Formula, System, Functional, Remark, "Mean adsorption energy per N atom, N taken from gaseous NH3 minus 3/2 H2, negative if exothermic [eV]"
a layer of atomic N on the Si/Ti-terminated TiSi(210) surface, "axes b < c < a, 10.3 N atoms/nm²", RPBE on rescaled rev-vdW-DF2 geometries, "the same calculation in rev-vdW-DF2 missed its lab check on pure metals; the layer reconstructs the surface, and other reconstructions may be lower; metastable, as a structure with one of the layer's atoms under the surface lies lower", 0.20